dried a-SiO<sub>2</sub> with strained, exposed Si atoms and 1.4 free OH groups per nm², surface O atom (bonded to Si, and to Si of the adsorbate; 0.8 Å below the adsorbate-free surface's top heavy atom) beside reacted SiH2I2 (split into HI2Si (on O) and H (on Si)), adsorbed at a surface density of 0.69 × 10¹⁴ per cm²
functional: PBEsol ΔSCF on r²SCAN+rVV10 geometries
remark: its lab check passed, but had no case like this; one small patch, and a learned potential made the glass; the surface is metastable, as it has a lower form; other products may be lower
oxygen 1s ionisation energy referred to the adsorbate-free surface's vacuum level after calibration against a single measured line: 537.84 eV
ΔBE(O 1s) vs. the substrate peak: -0.34 eV

otherwise clean GaAs(001)-β2(2×4), reaction C2H5* → H* + C2H4(g) (β-hydride elimination; the group's β H atom goes to a surface Ga atom that is bonded to its site) at the two atoms of one dimer (As-C2H5 and bare As), the dimer is a top one, 2.55 nm² cell
functional: r²SCAN+rVV10
remark: not checked against measurements
ΔE to the non-interacting products (reaction energy): 1.50 eV
reaction energy with products still adsorbed: 1.34 eV
energy required to desorb the gaseous product: 0.16 eV

ZrO<sub>2</sub>:Ni (Pca2₁, 3.12% cation-site substitution, 1.56% of O sites vacant for charge balance), fully relaxed, single Zr<sub>31</sub>NiO<sub>63</sub> SQS
functional: HSE06
average clamped static dielectric constant: 24.4
long-axis (a) static dielectric constant, strain-clamped: 20.6
strain-clamped static dielectric constant ε<sub>bb</sub>: 25.9
polar-axis (c) static dielectric constant, strain-clamped: 26.5

N adlayer on the Si-terminated NiSi<sub>2</sub>(111) surface, surface cell area 1.15 nm²
functional: rev-vdW-DF2
remark: not checked against measurements; the surface itself rearranges; at best metastable in rev-vdW-DF2; lies above a mixture of thinner and denser layers in rev-vdW-DF2; may be far too high, as forms that rebuild the surface were set aside
adlayer formation energy per adsorbate at 5.2/nm², with gas-phase N<sub>2</sub> as the reference state: 0.17 eV

benzotriazole adsorbed on bare α-MoO3(010), associative (non-dissociative) adsorption at 0.77 nm⁻²
functional: r²SCAN+rVV10
remark: the gap nearly closes, so it's sensitive to the cell and method
energy of adsorption, negative when adsorption is favorable: -0.46 eV

phenol adsorbed on Si(100)-(2×1), with one Cl on each dimer atom, associative (non-dissociative) adsorption at 0.85 nm⁻²
functional: rev-vdW-DF2//r²SCAN+rVV10
remark: not checked against measurements
energy of adsorption, negative when adsorption is favorable: -0.31 eV

amorphous InGaZnO4 of low density (4.75 g/cm³), O atom (bonded to 1 In, 1 Ga and 1 Zn; 2.97 Å from the defect) at an O vacancy (charge +2; the missing O was bonded to 2 In and 1 Ga; nearest metals Ga at 1.7 Å, In at 2.5 Å, In at 2.7 Å, Zn at 3.1 Å and In at 3.4 Å)
functional: LAK on r²SCAN geometries
remark: such values missed their lab check; a learned potential made the glass
¹⁷O C_Q: 4.21 MHz

amorphous Ga-Zn-O with Ga:Zn = 1:1, O atom (bonded to 1 Ga and 2 Zn; 2.91 Å from the defect) at an O vacancy (charge 0; the missing O was bonded to 1 Ga and 3 Zn; nearest metals Ga at 1.6 Å, Zn at 1.8 Å, Zn at 2.5 Å, Zn at 2.7 Å and Ga at 3.6 Å)
functional: HSE06 on r²SCAN geometries
remark: such values missed their lab check; a learned potential made the glass
¹⁷O C_Q: 5.62 MHz

elementary step RuH<sub>2</sub>(PF<sub>3</sub>)<sub>3</sub>* + * → RuH<sub>2</sub>(PF<sub>3</sub>)<sub>2</sub>* + PF<sub>3</sub>* on Al-terminated RuAl(100)
functional: harmonic transition-state theory on optB88-vdW//rev-vdW-DF2
remark: the same calculation in rev-vdW-DF2 missed its lab check on barriers; an adsorbate has partly split
log10 of the reverse rate constant in s⁻¹ at 300 °C, per site at unit coverages: -13.0

NH<sub>2</sub>/NH<sub>3</sub>-terminated AlN(0001), with NH<sub>2</sub> on 3/4 and NH<sub>3</sub> on 1/4 of the topmost Al atoms, reaction N-H* + MoO2Br2 → N-MoO2Br* + HBr, surface cell area 1.00 nm², p = 10 Pa
functional: transition-state theory on ωB97M-V//r²SCAN+rVV10
remark: r2SCAN+rVV10 missed its lab check on sticking probabilities; includes a surface proton's move; the adsorbed by-product has given its proton to another atom; the polar slab has an unscreened field
log10 of the site-normalised net rate (s⁻¹) at 150 °C, parallel reactions not considered: -0.2
log10 of the site-normalised net rate (s⁻¹) at 250 °C, parallel reactions not considered: -0.4
log10 of the site-normalised net rate (s⁻¹) at 350 °C, parallel reactions not considered: -0.5
log10 of the site-normalised net rate (s⁻¹) at 450 °C, parallel reactions not considered: -0.6

a Si dangling bond (backed by two Si and one O) near the interface of HfO2/nitrided SiO2 on Si(001), 0.4 Å into the Si from interface 4, the lower (001) face of Si against SiO2
functional: HISS
remark: one site in one model; one charge is only metastable; the same calculation in HSE06 failed its lab check
thermodynamic transition level ε(0/-1) relative to the Si valence band maximum: 1.45 eV

(10-14) surface of MgCl<sub>2</sub>, ligand transfer Cl* + HCOOH → HCOO* + HCl, which hands HCOO to a top Mg atom (originally bonded to 5 Cl), 1.56 nm² surface cell
functional: transition-state theory on r²SCAN+rVV10
remark: this method missed its lab check on barriers; a lower path may exist; the products lie above the transition state
log10 r (r in s⁻¹ per free site) from the gas phase at 1 Torr, 250 °C: 4.5
log10 r (r in s⁻¹ per free site) from the gas phase at 1 Torr, 350 °C: 3.9
log10 k<sub>ads</sub>→TS (s⁻¹) at 150 °C, adsorbed state as reactant: 4.9
log10 k<sub>ads</sub>→TS (s⁻¹) at 250 °C, adsorbed state as reactant: 6.4
log10 k<sub>ads</sub>→TS (s⁻¹) at 350 °C, adsorbed state as reactant: 7.4